| Compound | Symmetry | Theory | Heat of formation [eV per atom] |
|---|---|---|---|
| tetragonal AgIn4Ga | No. 140 | DFT (r2SCAN) | 0.0 |
| monoclinic NbMoAs4 | No. 8 | DFT (r2SCAN) | -0.4 |
| monoclinic Ba2CuCl6 | No. 14 | r²SCAN+rVV10 | -2.3 |
| BaSr2Zn6 | P6/mmm | DFT (r2SCAN) | -0.2 |
| TiSe2 | Fd-3m | DFT (r2SCAN) | -1.3 |
| tetragonal Fr2AsOF5 | No. 107 | DFT (r2SCAN) | -2.5 |
| elpasolite Cs2KInF6 | - | DFT (r2SCAN) | -3.0 |
| tetragonal Na2SnTeS4 | No. 82 | r²SCAN+rVV10 | -0.7 |
| tetragonal CaPt2GeSi | No. 129 | DFT (r2SCAN) | -0.9 |
| tetragonal HfSb2 | No. 129 | DFT (r2SCAN) | -0.4 |
| monoclinic Cs3Y2PuTe6 | No. 12 | r²SCAN+rVV10 | -1.6 |
| Ni2Cu2AuZn2 | C2/m | DFT (r2SCAN) | -0.1 |